Computed values

monoclinic SeBr₃ (Cm, No. 8), on the lattice of TeBr3 / rev-vdW-DF2 / theoretical direct gap Eg,dir 1.169 eV
AgHBr2 (I4/mcm) / SG4 / theoretical direct gap Eg,dir 1.493 eV
monoclinic InGaAl₈As₄P₆ (Pm, No. 6), +1.5% biaxial strain in the (001) plane / evGW@r2SCAN / theoretical direct gap Eg,dir 2.154 eV
trigonal Hf₄TiS₅Se₅ (P3m1, No. 156) / HSE06+D3(BJ) (remark: doubtful: the run may have ended in a false, metastable or unconverged electronic or spin state) / theoretical direct gap Eg,dir 0.530 eV